Simulation summary

formula, symmetry, case, method, transverse sound velocity vt of the polycrystalline aggregate [km s⁻¹], θD^el [K], experiment
AlBN₂, No. 115, +3% biaxial strain in the (001) plane, GGA-PBEsol, 7.190, 1164, -
ordered Sc₀.₅Ga₀.₅N, No. 156, -3% biaxial strain in the (0001) plane, GGA-PBEsol, 3.373, 488.8, -
ordered Mg₂Sn₀.₇₅Si₀.₂₅, No. 221, -, GGA-PBEsol, 2.983, 339.6, -
Ta3NbRu4Sb4, P-43m, -, PET-OMAD-S (machine-learned potential), 2.314, 289.8, -
B2PSb, R3m, +1.5% uniaxial strain along [0001], GGA-PBEsol, 4.691, 625.7, -
Al₂GaScN₄, No. 111, +3.6% biaxial strain in the (001) plane, GGA-PBEsol, 4.264, 622.8, -
ordered Hf₀.₅Zr₀.₅C, No. 123, -, PET-OMAD-S (machine-learned potential), 3.885, 552.2, -
CaPb, P4/mmm, -, GGA-PBEsol, 1.668, 180.6, -
ordered Ga₀.₅Al₀.₅Sb, No. 115, +2.4% biaxial strain in the (001) plane, GGA-PBEsol, 2.473, 264.4, -
MgZnO2, P3m1, -1% biaxial strain in the (0001) plane, GGA-PBEsol, 3.127, 461.4, -
Cu3Au-type Au₃Pd, -, -, PET-OMAD-S (machine-learned potential), 1.372, 182.7, -
ordered Ba₀.₃₇₅Sr₀.₆₂₅, No. 139, -, PET-OMAD-S (machine-learned potential), 1.318, 114.8, -
ordered Sr₀.₅Ca₀.₅, No. 123, -, GGA-PBEsol, 1.721, 159.6, -
Al₂CuAu, No. 10, -, GGA-PBE, 1.809, 243.8, -
InAl2P2As, I-4m2, -, SCAN, 3.004, 353.1, -
Na4Br3Cl, Pm-3m, -, GGA-PBEsol, 2.055, 232.8, -
InGa3P4, P-4m2, -, GGA-PBEsol, 3.256, 388.3, -
K₄H₃Cl, No. 221, -, GGA-PBEsol, 2.595, 291.9, -
InBN₂, No. 115, -0.5% biaxial strain in the (001) plane, GGA-PBEsol, 4.212, 652.8, -
ordered RbI₀.₂₅Cl₀.₇₅, No. 221, -, GGA-PBE, 1.521, 144.9, -
Al₂OsNi, No. 123, -, GGA-PBEsol, 3.488, 495.3, -
zinc-blende CdS, F-43m, -, PBE+D3(BJ), 1.838, 209.5, "CdS (P63mc): Debye temperature = 215 K (from elastic constants, low-temperature limit, T = 0); CdS (hexagonal, point group 6mm, P63mc): transverse speed of sound = 1800 m/s (single crystal, shear mode)"
zincblende zinc oxide, -, -, GGA-PBEsol, 2.633, 388.0, "ZnO (P63mc): transverse speed of sound = 2.86 km/s (298 K); ZnO (wurtzite, P63mc): Debye temperature = 400 K (300 K)"
Sr2SeS, P4/mmm, -, GGA-PBE, 2.707, 288.8, -
MgCa₂C₃N₆, No. 12, -, PET-OMAD-S (machine-learned potential), 3.078, 439.2, -
Cd4TeS3, Cm, -, PET-OMAD-S (machine-learned potential), 1.727, 193.4, -
ordered Zn₀.₂₅Hg₀.₇₅S, No. 215, -, GGA-PBEsol, 1.646, 192.2, -
ScAlN2, C2/m, -, GGA-PBEsol, 4.767, 703.8, -
Sc3TiRu4, Im-3m, -, PET-OMAD-S (machine-learned potential), 2.708, 364.1, -
ordered In₀.₅Ga₀.₅N, No. 160, -0.5% uniaxial strain along [0001], GGA-PBEsol, 3.245, 455.6, -
SnNi₂Hf₂Ge, No. 115, -, PET-OMAD-S (machine-learned potential), 2.623, 336.1, -
AlCuNi, No. 44, -, GGA-PBEsol, 2.717, 400.7, -